Within r²SCAN+rVV10, hexagonal ordered WSe0.5S1.5 (space group P-6m2, #187) is found to have an average volume per atom of 19 A^3/atom.
Within r²SCAN, orthorhombic ordered Hg0.25Cd0.75O (space group Cmmm, #65) is found to have an average volume per atom of 14 A^3/atom.
cubic titanium(IV) nitride (Ti3N4) (space group Pm-3m, #221) was studied in r²SCAN+rVV10, where its average volume per atom equals 10 A^3/atom.
Within GGA-PBEsol, rhombohedral La3SnN (space group R-3m, #166) is found to have a B_0 of 61 GPa.
hexagonal Zr2S(10-10) surface (space group P63/mmc, #194) was studied in r²SCAN+rVV10, where its γ_surf equals 1.9 J/m^2.
Within HSE06, orthorhombic Cu2NiSiS4 (space group Fmm2, #42) is found to have a maximum local magnetic moment of 1.56 μ_B, a magnetization of 0.00 T and an energy advantage of parallel spin alignment over the best alternative arrangement of -9 meV per magnetic atom.
orthorhombic Ti2BN(010) surface (space group Cmcm, #63) (slab: large) was studied in RPBE, where its DFT-RPBE adsorption energy E_ads of H equals -0.55 eV.
tetragonal Ti2AgCd (space group P4mm, #99) was studied in r²SCAN, where its B_0 equals 106 GPa.
Within GGA-PBEsol, orthorhombic Ta3VP4(112) surface (space group Pmm2, #25) is found to have a γ_surf of 2.5 J/m^2.
Within r²SCAN+U+rVV10, SrCaCuO2I2 (space group P4nc) is found to have an E_form of -2.0 eV atom⁻¹.
Within r²SCAN, rhombohedral K4Li3Tl2Ga3F18(11-20) surface (space group R-3m, #166) is found to have a γ_surf of 0.4 J/m^2.
orthorhombic Cs2AlAsS (space group Pbam, #55) was studied in HSE06+D3, where its average volume per atom equals 32 A^3/atom.
Within GGA-PBEsol, rhombohedral NiTi3S6 (space group R3m, #160) is found to have an E_form of -1.2 eV atom⁻¹.
monoclinic LuCuMg2W4O16(010) surface (space group P2/c, #13) (slab: large) was studied in the study of adsorption in HSE06+D4 (starting from r²SCAN's structures), where its HSE06-D4 adsorption energy of CO equals -0.41 eV.
Within r²SCAN, neutral V_Ag in cubic Ag3Hg(AsO4)Te (space group P213, #198) is found to have a vacancy-induced Δμ_tot of 0.81 μ_B.
Within r²SCAN+rVV10, BaSrSi2N4 (space group Pbcm) is found to have a rigidity modulus of 25 GPa and a modulus of elasticity of 71 GPa.